Computed values

aqueous cleavage of the Zn-O bond of Zn(OH)(H2O)2-OGa(OH)2(H2O) (a cluster model of an oxide of In, Ga, Zn or Sn, such as IGZO or ITO) by water, neat H₂O, hydrolytic route, 3 added explicit H₂O
functional: LC-ωPBE-D3(BJ)/SMD//B3LYP-D4
remark: this method missed its lab check; includes the metal's uptake of water; the metal may hold too few waters; forms with a further bridge, which can be much lower, were left out
relative free energy of the product complex (PC) at 25 °C, with the sum of the isolated reactants set to zero: 7.7 kJ mol⁻¹

HF-mediated splitting of the Al–O bond in the Al(OH)<sub>2</sub>(H<sub>2</sub>O)-OSi(OH)<sub>3</sub> cluster model of aluminum silicate in aqueous media, 3 additional explicit water molecules, 1 M etchant, pathway in which the metal first binds the incoming group
functional: ωB97M-V/C-PCM//B3LYP-D4
remark: this method missed its lab check; includes the metal's uptake of water; the metal may hold too few waters; forms with a further bridge, which can be much lower, were left out
relative free energy of the product complex (PC) at 25 °C, with the sum of the isolated reactants set to zero: -39.9 kJ mol⁻¹

the aqueous cleavage of the Si-Si bond of SiH(SiH3)2-SiH3 (a cluster model of silicon) by OH⁻, 4 further explicit waters, etchant at 1 mol/L, associative path
functional: r2SCAN-D4/SMD//B3LYP-D4
remark: this method missed its lab check
relative free energy of the product complex (PC) at 25 °C, with the sum of the isolated reactants set to zero: -53.6 kJ mol⁻¹

the aqueous oxidation of the Ge-Si bond of GeH(SiH3)(OH)-SiH3 (a cluster model of SiGe) by H2O2 with HCl, 3 further explicit waters, etchant at 1 mol/L, its parts already together, multistep oxidation
functional: PBE0-D3(BJ)/SMD//B3LYP-D4
remark: this method missed its lab check
relative free energy of the product complex (PC) at 25 °C, with the sum of the isolated reactants set to zero: -429.3 kJ mol⁻¹

the aqueous cleavage of the Si-O bond of Si(OH)F2-OSiH3 (a cluster model of SiO2) by acid hydrolysis with H3O⁺, 4 further explicit waters, etchant at 1 mol/L, associative path
functional: LC-ωPBE-D3(BJ)/SMD//B3LYP-D4
remark: this method missed its lab check; probably too high, as the hydronium must stay beside the bond
relative free energy of the product complex (PC) at 25 °C, with the sum of the isolated reactants set to zero: 42.7 kJ mol⁻¹

the aqueous cleavage of the Sn-O bond of Sn(OH)3-OSn(OH)3 (a cluster model of SnO2) by OH⁻, 6 further explicit waters, etchant at 1 mol/L, hydrolysis
functional: PBE0-D3(BJ)/SMD//B3LYP-D4
remark: this method missed its lab check; includes the metal's uptake of water; the metal may hold too few waters; forms with a further bridge, which can be much lower, were left out
relative free energy of the product complex (PC) at 25 °C, with the sum of the isolated reactants set to zero: -126.5 kJ mol⁻¹

Si-O bond breaking by H<sub>3</sub>PO<sub>4</sub>(aq) in SiO<sub>2</sub> modeled as a Si(OH)<sub>2</sub>F-OSi(OH)<sub>3</sub> cluster, associative pathway, 3 additional explicit waters, etchant concentration 1 mol/L
functional: ωB97M-V/C-PCM//B3LYP-D4
remark: this method missed its lab check
relative free energy of the product complex (PC) at 25 °C, with the sum of the isolated reactants set to zero: 31.2 kJ mol⁻¹